First-principles data

Calculations on the etch step (*N)3SiF + HCl(g) → (*N)2SiClF + *NH (HCl breaking the Si-N back bond) on a-Si3N4 surface at coverages of 4.3 nm⁻² for NH2 and 4.3 nm⁻² for NH (attack on the 1.73 Å bond of the Si with pre-reaction bonds to F (1.60 Å) and N (1.73, 1.76, 1.78 Å), in a cell of 1.16 nm²) with r²SCAN+rVV10 (remark: one patch of a glass that a learned potential made; one site of one small amorphous model; the surface is metastable, as it has a lower form) yield a highest occupied level of the slab (before the step, relative to vacuum) of -4.91 eV and a lowest unoccupied level of the slab (before the step, relative to vacuum) of -1.03 eV. With r²SCAN+rVV10, we obtain for the etch step H(g) → H (on the site's neighbour Si), with none of the surface's bonds parted, though Si-Si is stretched to 2.9 Å (the first reaction of H• near the C-Si back bond of (*Si)2(*SiH)CH; C in place of the reacting Si atom) on dimerized Si(100)-(2×1) with one terminal Si-H bond per dimer atom (1.18 nm² surface cell) (remark: its k-points omit Γ, so the gap may be too wide) a highest occupied level of the slab (before the step, relative to vacuum) of -5.20 eV and a lowest unoccupied level of the slab (before the step, relative to vacuum) of -3.55 eV. Calculations on the reaction O-AsCl2* + H2O → O-AsCl(OH)* + HCl (co-reactant's ligand exchange; following O-H* + AsCl3 → O-AsCl2* + HCl; the grafted As is bonded to one O of the surface) on low-cristobalite SiO2(101) carrying 4.9 single (Q³) SiOH groups per 100 Å² (1.63 nm² supercell) with r²SCAN+rVV10 yield a highest occupied level of the slab (after the step, with any gaseous product gone, relative to vacuum) of -7.97 eV, a lowest unoccupied level of the slab (after the step, with any gaseous product gone, relative to vacuum) of -2.20 eV and a change in the cell's outward dipole (after the step, with any gaseous product gone, from the surface before the step) of 0.03 e Å. With r²SCAN+rVV10, we obtain for the etch step (*Ge)GeH2F + HF(g) + H2O(g) → *GeH + GeH2F2(g) + H2O(g) (HF breaking the last Ge-Ge back bond, with H2O as the proton's relay) on Ge(111) with a monolayer of H (one on each outermost Ge atom) (1.25 nm² surface cell) (remark: its k-points omit Γ, so the gap may be too wide) a highest occupied level of the slab (before the step, relative to vacuum) of -4.82 eV, a lowest unoccupied level of the slab (before the step, relative to vacuum) of -3.34 eV, a highest occupied level of the slab (after the step, with any gaseous product gone, relative to vacuum) of -4.69 eV and a lowest unoccupied level of the slab (after the step, with any gaseous product gone, relative to vacuum) of -3.20 eV. With r²SCAN+rVV10, we obtain for the etch step *Ga + *OH + HF(g) + H2O(g) → *Ga-F + H2O(g) + H2O(g) (HF turning OH into H2O, with H2O as the proton's relay) on hydroxylated β-Ga2O3(010) (5.8 nm⁻² terminal OH, 5.8 nm⁻² bridging OH) (1.37 nm² surface cell) a highest occupied level of the slab (before the step, relative to vacuum) of -6.92 eV, a lowest unoccupied level of the slab (before the step, relative to vacuum) of -3.52 eV, a highest occupied level of the slab (after the step, with any gaseous product gone, relative to vacuum) of -7.18 eV and a lowest unoccupied level of the slab (after the step, with any gaseous product gone, relative to vacuum) of -3.88 eV. With r²SCAN+rVV10, we obtain for the reaction OH* + HCOOH → O2CH* + H2O (surface group's replacement) on hydroxylated m-HfO2(-111) with 2.3 terminal and 2.3 bridging OH per nm² (1.31 nm² supercell) a highest occupied level of the slab (before the step, relative to vacuum) of -7.02 eV, a lowest unoccupied level of the slab (before the step, relative to vacuum) of -2.18 eV, a highest occupied level of the slab (after the step, with any gaseous product gone, relative to vacuum) of -6.74 eV and a lowest unoccupied level of the slab (after the step, with any gaseous product gone, relative to vacuum) of -1.98 eV. Calculations on the etch step (*N)2(*NH)GaF → the surface without it + GaF(g) (GaF leaving; once the site has reacted with 1 HF) on clean (10-10) facet of GaN (0.99 nm² surface cell) with r²SCAN+rVV10 yield a highest occupied level of the slab (before the step, relative to vacuum) of -6.35 eV, a lowest unoccupied level of the slab (before the step, relative to vacuum) of -4.37 eV, a highest occupied level of the slab (after the step, with any gaseous product gone, relative to vacuum) of -5.53 eV and a lowest unoccupied level of the slab (after the step, with any gaseous product gone, relative to vacuum) of -5.03 eV. Calculations on the etch step HF(g) → F (on 1 Zr) + H (on 1 O) (HF splitting its H-F bond, starting over Zr and O) on fluorinated monoclinic ZrO2(001), with 7.5 bridging F per nm² (1.07 nm² cell) with r²SCAN+rVV10 yield a highest occupied level of the slab (before the step, relative to vacuum) of -8.13 eV, a lowest unoccupied level of the slab (before the step, relative to vacuum) of -3.71 eV and a change in the cell's outward dipole (with the products adsorbed, from the surface before the step) of -0.03 e Å.